Q: What does HSE06@PBE give for orthorhombic Cd1 Mg1 S3 Zn1 (Cmc2_1, #36)?
A: The calculated electronic band gap is 2.9 eV.

Task: estimate the WC result for Ta2GeSe (Imm2).
Answer: calculated electronic band gap 0.0 eV